According to r2SCAN+SOC, the cubic ruthenium monohydride (110) surface in #225 (film 7.0 angstroms in thickness) has a vacuum work function of 4.32 eV.

At the HSE12s level, the hexagonal SnGaHf₄N₂ (112̄0) surface in #187 (film 6.4 angstroms in thickness) shows a vacuum work function of 3.64 eV.

At the r2SCAN+D3(BJ) level, the tetragonal CuPd₂Sc₃ (110) surface in #123 (film 4.6 angstroms in thickness) shows a vacuum work function of 3.42 eV.

According to LDA, the monoclinic TiMn₂S₄ (010) surface in #8 (film 6.4 angstroms in thickness) has a vacuum work function of 5.23 eV.

At the HSE level, the tetragonal SnZr₂Mg (100) surface in #139 (film 4.3 angstroms in thickness) shows a vacuum work function of 3.80 eV.

At the vdW-DF3-opt2 level, the (110) surface of V2Rh3 in Immm (8.6 Å film) shows a vacuum work function of 5.02 eV.

At the HSE level, the tetragonal FeSc₂Mg (110) surface in #123 (film 6.6 angstroms in thickness) shows a vacuum work function of 3.49 eV.

At the LAK level, the hexagonal HfBeSi (112̄0) surface in #194 (film 9.2 angstroms in thickness) shows a vacuum work function of 4.62 eV.

According to HSE, the monoclinic InCuAu₃ (001) surface in #14 (film 16.6 angstroms in thickness) has a vacuum work function of 4.50 eV.

According to r2SCAN+rVV10, the monoclinic Pd₃AsSe (001) surface in #12 (film 12.8 angstroms in thickness) has a vacuum work function of 5.02 eV.

At the r²SCAN level, the tetragonal GaRh₂CaSi (100) surface in #107 (film 4.1 angstroms in thickness) shows a vacuum work function of 4.09 eV.

At the GGA-PBEsol level, a film, in (001) orientation, of strontium monogermanide (around 10 Å in thickness) shows a vacuum work function of 3.05 eV.